{"formula": "amorphous ternary oxide containing indium and gallium in a mole ratio of 1 to 2", "case": "O atom (bonded to 3 Ga; 2.67 Å from the defect) at interstitial H (charge -1; as H on metal; nearest metals Ga at 1.5 Å, Ga at 2.5 Å, Ga at 3.0 Å, Ga at 3.1 Å and Ga at 3.3 Å)", "xc": "LAK on r2SCAN geometries", "remark": "such values missed their lab check; a learned potential made the glass; usually not the lowest form at this charge", "¹⁷O quadrupole coupling C_Q (eQV_zz/h) [MHz]": 5.14}